compound  space group  system  theory  remark  result
MnGaTaO6  P42nm  at 300 K  r²SCAN+U  -  a-axis phonon thermal conductivity κph 10 W/mK; phonon thermal conductivity along b 10 W/mK; c-axis phonon thermal conductivity kph 10 W/mK
orthorhombic Mg3Ta2O8  Cmce  for T = 600 K  r²SCAN  -  lattice component of thermal conductivity (κl) 4.2 W/mK; lattice thermal conductivity κ_pure of isotopically pure material 4.2 W/mK; κL at 100 nm grain size 3.1 W/mK; lattice contribution to the thermal diffusivity 1.3 mm²/s; volumetric heat capacity at constant volume 3.16 MJ/(m³ K); heat-capacity-weighted anharmonic linewidth (% of frequency) 4.3
orthorhombic InCrSe3  Pnma  for T = 300 K  r²SCAN+rVV10  -  lattice component of thermal conductivity (κl) 5.9 W/mK; lattice thermal conductivity κ_pure of isotopically pure material 6.0 W/mK; κL at 100 nm grain size 3.2 W/mK; lattice contribution to the thermal diffusivity 3.9 mm²/s; volumetric heat capacity at constant volume 1.51 MJ/(m³ K); heat-capacity-weighted anharmonic linewidth (% of frequency) 1.1
trigonal YCuZnP2  P3m1  for T = 600 K  r²SCAN  -  a-axis phonon thermal conductivity κph 3.0 W/mK; phonon thermal conductivity along b 3.0 W/mK; c-axis phonon thermal conductivity kph 1.4 W/mK
monoclinic SiSe2  P2_1/c  for T = 600 K  r²SCAN+rVV10  -  a-axis phonon thermal conductivity κph 0.49 W/mK; phonon thermal conductivity along b 1.3 W/mK; c-axis phonon thermal conductivity kph 2.0 W/mK
delafossite YCuO2  R-3m  for T = 300 K  r²SCAN  -  a-axis phonon thermal conductivity κph 18 W/mK; phonon thermal conductivity along b 18 W/mK; c-axis phonon thermal conductivity kph 25 W/mK
orthorhombic ZrGeTeSe3  Cmc2_1  for T = 300 K  r²SCAN+rVV10  -  lattice component of thermal conductivity (κl) 4.8 W/mK; lattice thermal conductivity κ_pure of isotopically pure material 4.9 W/mK; κL at 100 nm grain size 2.9 W/mK; lattice contribution to the thermal diffusivity 3.1 mm²/s; volumetric heat capacity at constant volume 1.53 MJ/(m³ K); heat-capacity-weighted anharmonic linewidth (% of frequency) 1.1
hexagonal BaYGe4N7  P6_3mc  for T = 600 K  r²SCAN  -  lattice component of thermal conductivity (κl) 3.4 W/mK; lattice thermal conductivity κ_pure of isotopically pure material 3.5 W/mK; κL at 100 nm grain size 2.6 W/mK; lattice contribution to the thermal diffusivity 1.2 mm²/s; volumetric heat capacity at constant volume 2.78 MJ/(m³ K); heat-capacity-weighted anharmonic linewidth (% of frequency) 2.6
rhombohedral RbScS2  R-3m  for T = 600 K  r²SCAN  -  a-axis phonon thermal conductivity κph 2.5 W/mK; phonon thermal conductivity along b 2.5 W/mK; c-axis phonon thermal conductivity kph 1.8 W/mK
Ca2LuNbO6  P21/c  at 600 K  r²SCAN  -  a-axis phonon thermal conductivity κph 1.8 W/mK; phonon thermal conductivity along b 1.8 W/mK; c-axis phonon thermal conductivity kph 1.9 W/mK
cubic Cu3CrS4  P-43m  for T = 300 K  r²SCAN  metallic, and in good metals electrons carry most of the heat; the lattice part leaves out scattering by electrons, so may be too high  lattice component of thermal conductivity (κl) 8.9 W/mK; lattice thermal conductivity κ_pure of isotopically pure material 9.0 W/mK; κL at 100 nm grain size 3.5 W/mK; lattice contribution to the thermal diffusivity 4.7 mm²/s; volumetric heat capacity at constant volume 1.90 MJ/(m³ K); heat-capacity-weighted anharmonic linewidth (% of frequency) 1.6
Y3NS3  Pnma  at 600 K  r²SCAN  -  lattice component of thermal conductivity (κl) 1.7 W/mK; lattice thermal conductivity κ_pure of isotopically pure material 1.7 W/mK; κL at 100 nm grain size 1.5 W/mK; lattice contribution to the thermal diffusivity 0.90 mm²/s; volumetric heat capacity at constant volume 1.91 MJ/(m³ K); heat-capacity-weighted anharmonic linewidth (% of frequency) 3.3
rhombohedral MgTe6O13  R-3  for T = 300 K  r²SCAN  -  lattice component of thermal conductivity (κl) 1.7 W/mK; lattice thermal conductivity κ_pure of isotopically pure material 1.7 W/mK; κL at 100 nm grain size 1.3 W/mK; lattice contribution to the thermal diffusivity 0.74 mm²/s; volumetric heat capacity at constant volume 2.27 MJ/(m³ K); heat-capacity-weighted anharmonic linewidth (% of frequency) 3.4
orthorhombic Mg2GeO4  Imma  for T = 600 K  r²SCAN  -  lattice component of thermal conductivity (κl) 9.3 W/mK; lattice thermal conductivity κ_pure of isotopically pure material 9.3 W/mK; κL at 100 nm grain size 6.4 W/mK; lattice contribution to the thermal diffusivity 2.5 mm²/s; volumetric heat capacity at constant volume 3.65 MJ/(m³ K); heat-capacity-weighted anharmonic linewidth (% of frequency) 2.9
tetragonal AgCuAl2S4  I-42m  for T = 300 K  r²SCAN  -  lattice component of thermal conductivity (κl) 3.4 W/mK; lattice thermal conductivity κ_pure of isotopically pure material 3.5 W/mK; κL at 100 nm grain size 2.4 W/mK; lattice contribution to the thermal diffusivity 1.9 mm²/s; volumetric heat capacity at constant volume 1.84 MJ/(m³ K); heat-capacity-weighted anharmonic linewidth (% of frequency) 3.3
InGeS3  P-31m  at 300 K  r²SCAN+rVV10  -  a-axis phonon thermal conductivity κph 7.1 W/mK; phonon thermal conductivity along b 7.1 W/mK; c-axis phonon thermal conductivity kph 1.9 W/mK
orthorhombic Ba2BiInS5  Cmc2_1  for T = 600 K  r²SCAN+rVV10  -  a-axis phonon thermal conductivity κph 1.4 W/mK; phonon thermal conductivity along b 0.60 W/mK; c-axis phonon thermal conductivity kph 0.65 W/mK
monoclinic ZnMnSi2O6  C2/c  for T = 300 K  r²SCAN+U  -  a-axis phonon thermal conductivity κph 3.7 W/mK; phonon thermal conductivity along b 3.6 W/mK; c-axis phonon thermal conductivity kph 7.2 W/mK
tetragonal NdVO4  -  for T = 600 K  r²SCAN  -  a-axis phonon thermal conductivity κph 4.1 W/mK; phonon thermal conductivity along b 4.1 W/mK; c-axis phonon thermal conductivity kph 5.4 W/mK
monoclinic Sr2YNbO6  P2_1/c  for T = 600 K  r²SCAN  -  a-axis phonon thermal conductivity κph 1.7 W/mK; phonon thermal conductivity along b 1.6 W/mK; c-axis phonon thermal conductivity kph 1.7 W/mK
orthorhombic Ba2BiFeS5  Pnma  for T = 300 K  r²SCAN+rVV10  -  a-axis phonon thermal conductivity κph 1.4 W/mK; phonon thermal conductivity along b 1.8 W/mK; c-axis phonon thermal conductivity kph 1.2 W/mK
BiAl2Se4  P4/nnc  at 300 K  r²SCAN+rVV10  -  lattice component of thermal conductivity (κl) 3.3 W/mK; lattice thermal conductivity κ_pure of isotopically pure material 3.3 W/mK; κL at 100 nm grain size 1.9 W/mK; lattice contribution to the thermal diffusivity 2.3 mm²/s; volumetric heat capacity at constant volume 1.41 MJ/(m³ K); heat-capacity-weighted anharmonic linewidth (% of frequency) 1.1
FeB-type HfSi  Pnma  at 600 K  r²SCAN  metallic, and in good metals electrons carry most of the heat; by r2SCAN, their part is 41 W/(m K) at 300 K; the lattice part leaves out scattering by electrons, so may be too high  lattice component of thermal conductivity (κl) 18 W/mK; lattice thermal conductivity κ_pure of isotopically pure material 19 W/mK; κL at 100 nm grain size 10 W/mK; lattice contribution to the thermal diffusivity 7.5 mm²/s; volumetric heat capacity at constant volume 2.37 MJ/(m³ K); heat-capacity-weighted anharmonic linewidth (% of frequency) 0.66
monoclinic TeO3  C2/m  for T = 600 K  r²SCAN+rVV10  -  lattice component of thermal conductivity (κl) 16 W/mK; lattice thermal conductivity κ_pure of isotopically pure material 17 W/mK; κL at 100 nm grain size 9.4 W/mK; lattice contribution to the thermal diffusivity 5.9 mm²/s; volumetric heat capacity at constant volume 2.76 MJ/(m³ K); heat-capacity-weighted anharmonic linewidth (% of frequency) 1.6
rhombohedral La3PdO6  R-3  for T = 300 K  r²SCAN  -  a-axis phonon thermal conductivity κph 5.6 W/mK; phonon thermal conductivity along b 5.6 W/mK; c-axis phonon thermal conductivity kph 4.2 W/mK
hexagonal CaAl2O4  P6_3  for T = 600 K  r²SCAN  -  lattice component of thermal conductivity (κl) 1.9 W/mK; lattice thermal conductivity κ_pure of isotopically pure material 1.9 W/mK; κL at 100 nm grain size 1.8 W/mK; lattice contribution to the thermal diffusivity 0.65 mm²/s; volumetric heat capacity at constant volume 2.89 MJ/(m³ K); heat-capacity-weighted anharmonic linewidth (% of frequency) 4.8
Ba2Zn7F18  P-1  at 300 K  r²SCAN  -  a-axis phonon thermal conductivity κph 1.8 W/mK; phonon thermal conductivity along b 1.9 W/mK; c-axis phonon thermal conductivity kph 1.8 W/mK
monoclinic Ca3Al2P4  C2/c  for T = 600 K  r²SCAN  -  lattice component of thermal conductivity (κl) 1.4 W/mK; lattice thermal conductivity κ_pure of isotopically pure material 1.4 W/mK; κL at 100 nm grain size 1.2 W/mK; lattice contribution to the thermal diffusivity 0.77 mm²/s; volumetric heat capacity at constant volume 1.80 MJ/(m³ K); heat-capacity-weighted anharmonic linewidth (% of frequency) 4.5
rhombohedral Ba3FeRhO6  R-3c  for T = 300 K  r²SCAN+U  -  a-axis phonon thermal conductivity κph 3.9 W/mK; phonon thermal conductivity along b 3.9 W/mK; c-axis phonon thermal conductivity kph 7.0 W/mK
monoclinic Ag2NiPdO4  P2/m  for T = 300 K  r²SCAN+U  -  a-axis phonon thermal conductivity κph 15 W/mK; phonon thermal conductivity along b 25 W/mK; c-axis phonon thermal conductivity kph 27 W/mK
tetragonal NiTaO4  I4_1md  for T = 300 K  r²SCAN+U  -  a-axis phonon thermal conductivity κph 7.6 W/mK; phonon thermal conductivity along b 7.6 W/mK; c-axis phonon thermal conductivity kph 9.9 W/mK
YIn(AsO4)2  I-4m2  at 300 K  r²SCAN  -  a-axis phonon thermal conductivity κph 5.1 W/mK; phonon thermal conductivity along b 5.1 W/mK; c-axis phonon thermal conductivity kph 6.7 W/mK